Calculated properties

Formula & Space group & System & Theory & Remark & Result \\
\hline
Zn₃MnO₄ (zinc manganese oxide) & Pm3̄m & - & rigid-ion Morse (force field) & - & volume 9.5 Å³/atom \\
Ta2CrC3 & Immm & - & PBEsol & - & volume 10.3 Å³/atom \\
Ga2AlPAs2 & Pm & - & HSE06+D3(BJ) & - & theoretical band gap 2.10 eV \\
FeSi & Fm-3m & - & AM05 & not the ground state & density of states within about 0.2 eV of the Fermi level 1.413 states/eV per atom; mean Fermi velocity 2.469 10⁵ m/s; spin polarisation near the Fermi level -57.62 %; largest spin moment on one atom 1.132 μB \\
InAlSb2 & I-42d & +2% biaxial strain in the (001) plane & PBE+D4 & - & lowest optical phonon at the zone centre (negative if imaginary) 41.65 cm⁻¹ \\
MnRuP₂ (manganese ruthenium phosphide) & P2₁/m & biaxially strained by -3% in the (100) plane & rev-vdW-DF2 & - & density of states within about 0.2 eV of the Fermi level 0.409 states/eV per atom; energy relative to the unstrained cell 28.50 meV/atom; mean in-plane stress, positive in tension -12.97 GPa \\
V5B2Si & I4/mcm & -0.8% biaxial strain in the (100) plane & r²SCAN & - & theoretical band gap 0.00 eV \\
Fe₆ZnSi (iron zinc silicide) & P2/m & -1.6% strain applied along the [100] axis & PBE & - & lattice constant a 2.477 Å; lattice constant b 7.780 Å; lattice constant c 4.975 Å; density 7.617 g/cm³; mean distance to the nearest neighbour 2.439 Å; shortest distance from Zn to its first shell of neighbours 2.470 Å \\
sidorenkite (Na₃MnCPO₇) & - & +1.6% strain applied along the [010] axis & mBJ & - & largest spin moment on one atom 4.595 μB \\
HfSe₂ (hafnium selenide) & - & freestanding sheet, in-plane εxx = εyy = -0.5% & BLYP & - & energy relative to the unstrained cell 0.710 meV/atom; mean in-plane stress, positive in tension -0.510 N/m \\
KTaO₃ (potassium tantalum oxide) & Pm3̄m & - & MACE-MPA-0 (machine-learned potential) & - & highest zone-centre vibration of the computed cell 880.7 cm⁻¹ \\
CaLi2ZrS4 & Pc & - & PBE & doubtful: it includes the strain energy of another functional's geometry & energy of formation -1.60 eV/atom \\